Simulation summary

Crystal & Space group & Theory & Shear modulus of elasticity [GPa] & Modulus of elasticity [GPa] \\
\hline
LaPdSb & P63mc & r²SCAN & 34 & 90 \\
In2CrTe4 & P-3m1 & r2SCAN+rVV10 & 11 & 29 \\
monoclinic Ni$_2$VO$_3$(AsO$_4$) & Cc & r2SCAN+U & 36 & 95 \\
AgZn2GaS4 & Pmn21 & r2SCAN+rVV10 & 28 & 74 \\